Simulation summary

DFT-r2SCAN gives As4GeSn3 in #221 a volume per atom of 23 A^3/atom. r2SCAN+rVV10 predicts that IrSiSe in P21/c has a volume per atom of 17 A^3/atom.